Computed values

At the r²SCAN+U level, CaCu3V4O12 (R-3) shows an elastic constant C11 of 374 GPa, an elastic constant C12 of 143 GPa, an elastic constant C13 of 153 GPa, an elastic constant C33 of 388 GPa, an elastic constant C44 of 130 GPa and an elastic constant C14 of -17.7 GPa.

According to DFT-r2SCAN, TiTa3Mo4 (P4/mmm) has an elastic constant C11 of 294 GPa, an elastic constant C12 of 209 GPa, an elastic constant C13 of 166 GPa, an elastic constant C33 of 334 GPa, an elastic constant C44 of 38.1 GPa and an elastic constant C66 of 81.7 GPa.

At the DFT-r2SCAN level, LaNi2GaP (P4/nmm) shows an elastic constant C11 of 210 GPa, an elastic constant C12 of 72.5 GPa, an elastic constant C13 of 103 GPa, an elastic constant C33 of 191 GPa, an elastic constant C44 of 81.0 GPa and an elastic constant C66 of 45.6 GPa.

According to DFT-r2SCAN, Y4AsSe3 (Pm-3m) has an elastic constant C11 of 205 GPa, an elastic constant C12 of 24.5 GPa and an elastic constant C44 of 28.7 GPa.

According to r²SCAN+rVV10, Sb3Te2Se2 (C2/m) has an elastic constant C11 of 51.3 GPa, an elastic constant C12 of 38.0 GPa, an elastic constant C13 of 22.4 GPa, an elastic constant C22 of 50.4 GPa, an elastic constant C23 of 23.9 GPa and an elastic constant C33 of 44.1 GPa.

According to DFT-r2SCAN, Co2Ge (Pnma) has an elastic constant C11 of 282 GPa, an elastic constant C12 of 131 GPa, an elastic constant C13 of 137 GPa, an elastic constant C22 of 336 GPa, an elastic constant C23 of 168 GPa and an elastic constant C33 of 338 GPa.

At the DFT-r2SCAN level, LaPt2Zn4 (P42/mnm) shows an elastic constant C11 of 132 GPa, an elastic constant C12 of 96.9 GPa, an elastic constant C13 of 99.7 GPa, an elastic constant C33 of 169 GPa, an elastic constant C44 of 29.7 GPa and an elastic constant C66 of 35.4 GPa.

At the DFT-r2SCAN level, NbO2 (P21/c) shows an elastic constant C11 of 368 GPa, an elastic constant C12 of 136 GPa, an elastic constant C13 of 173 GPa, an elastic constant C22 of 360 GPa, an elastic constant C23 of 186 GPa and an elastic constant C33 of 364 GPa.

According to DFT-r2SCAN, Pt6AuGa (P4/mmm) has an elastic constant C11 of 272 GPa, an elastic constant C12 of 234 GPa, an elastic constant C13 of 211 GPa, an elastic constant C33 of 293 GPa, an elastic constant C44 of 49.2 GPa and an elastic constant C66 of 78.2 GPa.

According to DFT-r2SCAN, Na2Cr2NpS6 (C2/m) has an elastic constant C44 of 21.7 GPa, an elastic constant C55 of 17.0 GPa, an elastic constant C66 of 41.9 GPa, an elastic constant C15 of -3.3 GPa, an elastic constant C25 of 8.6 GPa and an elastic constant C35 of 2.1 GPa.

According to DFT-r2SCAN, Y2SnF8 (C2/m) has an elastic constant C11 of 94.6 GPa, an elastic constant C12 of 66.5 GPa, an elastic constant C13 of 56.4 GPa, an elastic constant C22 of 182 GPa, an elastic constant C23 of 78.7 GPa and an elastic constant C33 of 139 GPa.

According to DFT-r2SCAN, Zr2InN MAX phase has an elastic constant C11 of 256 GPa, an elastic constant C12 of 72.7 GPa, an elastic constant C13 of 97.9 GPa, an elastic constant C33 of 236 GPa and an elastic constant C44 of 91.2 GPa.

According to r²SCAN+rVV10, Cs2Se (Pnma) has an elastic constant C44 of 6.0 GPa, an elastic constant C55 of 7.0 GPa and an elastic constant C66 of 8.2 GPa.

At the r²SCAN+rVV10 level, VTeSe4 (C2/m) shows an elastic constant C46 of -3.4 GPa.

According to r²SCAN+U, Mn3Fe2W(PO4)6 (P1) has an elastic constant C24 of 23.0 GPa, an elastic constant C25 of 5.2 GPa, an elastic constant C26 of -21.1 GPa, an elastic constant C34 of 7.4 GPa, an elastic constant C35 of 14.3 GPa and an elastic constant C36 of -9.3 GPa.

At the DFT-r2SCAN level, YSc2Ni2 (Cmc21) shows an elastic constant C11 of 91.6 GPa, an elastic constant C12 of 81.5 GPa, an elastic constant C13 of 73.3 GPa, an elastic constant C22 of 121 GPa, an elastic constant C23 of 62.1 GPa and an elastic constant C33 of 103 GPa.